We ran HSE06+D3(BJ) on Zr2SiPTe2 in P-4m2, No. 115 and found that its average volume per atom is 20.6 Å³ per atom.

When Ti3Ta2HfN6 in P-6m2, No. 187 is calculated with optB86b-vdW, the ΔEf is -1.67 eV/atom.

When PtTa in P4/mmm, No. 123 is calculated with PBEsol, the ΘD (elastic) is 340.5 K.

When Nb3Ta3Zr2O12 in P1, No. 1 is calculated with r²SCAN+D3(BJ)-ATM (remark: doubtful: it includes the strain energy of another functional's geometry), the ΔEf is -2.88 eV/atom.